Computed values

Formula & Symmetry & Case & Method & V/N [Å^3/atom] \\
\hline
WMoSe4 & P-6m2 & - & optB88-vdW & 21.3 \\
LaBiFe2O6 (lanthanum bismuth iron oxide) & R32 & -0.8% biaxial strain parallel to (0001) & SevenNet-0 (machine-learned potential) & 12.3 \\
intermetallic Pt2CuAl6 & P-3m1 & at 4 gigapascals & r²SCAN & 16.2 \\
ordered Cd0.5Hg0.5Se & R3m & - & PBEsol & 28.6 \\